| Formula | Symmetry | System | expt. | Theory | Remark | Electron affinity [eV] |
|---|---|---|---|---|---|---|
| InGaAl2P4 | Cm | (010) surface, 5.9 Å film | - | PBEsol | - | 5.0 |
| GeSi2N4 | P21/m, #11 | (010) face, 4.5 Å thin film | - | PBE | - | 5.3 |
| SnSSe | P3m1 | sheet, 2 layers | - | LAK | doubtful | 5.4 |
| PtS (platinum(II) sulfide) | P42/mmc, #131 | (101) face, 18.3 Å thin film | - | PBE0@PBE | - | 4.6 |
| ordered In0.5Ga0.5N | P3m1, #156 | (11-20) face, 5.1 Å thin film | - | PBE | - | 4.7 |
| ordered AlAs0.5P0.5 | P3m1, #156 | (11-20) face, 7.9 Å thin film | - | LAK | - | 3.6 |
| KCNS | Pbcm | (010) surface, 6.6 Å film | - | PBE | - | 1.7 |
| W3Te2Se4 | - | freestanding sheet | - | PBEsol | - | 3.5 |
| ordered Mg0.25Cd0.75S | P21/m, #11 | (010) face, 7.6 Å thin film | - | PBEsol | - | 4.7 |
| InGaZnO4 (IGZO) | R3m, #160 | (11-20) face, 8.3 Å thin film | - | TPSS | - | 4.5 |
| WTeS | C2/m, #12 | freestanding sheet, 1 layer thick | - | vdW-DF2 | - | 4.0 |
| zinc-blende cadmium telluride | - | (110) face, 9.3 Å thin film | CdTe (zinc blende, F-43m): electron affinity 4.3 eV | PBE | - | 3.7 |
| orthorhombic magnesium silicon nitride | Pna21, #33 | (010) face, 13.0 Å thin film | - | PBE | - | 2.5 |
| MgCdZnO3 | P3m1, #156 | (11-20) face, 4.7 Å thin film | - | LDA | - | 4.7 |
| InGa2As3 | Cmc21, #36 | (010) face, 3.5 Å thin film | - | PBE | - | 3.6 |
| ordered BiSbSe0.5STe1.5 | - | freestanding sheet | - | HSE06 | - | 4.7 |
| SnSi2Ge3 | I-4m2 | (100) surface, 6.1 Å film, hydrogen-capped | - | PBE | - | 3.4 |
| AlBN2 | P3m1, #156 | (11-20) face, 8.6 Å thin film | - | r2SCAN | - | 2.1 |
| Al2O3 (alumina) | R-3, #148 | (11-20) face, 9.6 Å thin film | Al2O3 (phase not stated): electron affinity 1.92 eV | PBEsol | - | 3.7 |
| ordered Zr0.5Ti0.5O2 | C2/m, #12 | (100) face, 12.1 Å thin film | - | PBEsol | - | 4.3 |
| Hf2ZrS4Se2 | C2/m, #12 | freestanding sheet, 2 monolayers | - | rev-vdW-DF2 | - | 5.4 |
| clinopyroxene magnesium metagermanate | - | (001) face, 10.3 Å thin film | - | HSE06@PBE | - | 4.1 |
| BiSbSeTe2 | C2/m, #12 | freestanding sheet, 2 monolayers | - | PBEsol | - | 4.6 |
| ordered Ga0.75Al0.25P0.5As0.5 | R3m, #160 | (11-20) face, 9.8 Å thin film | - | r2SCAN | - | 4.4 |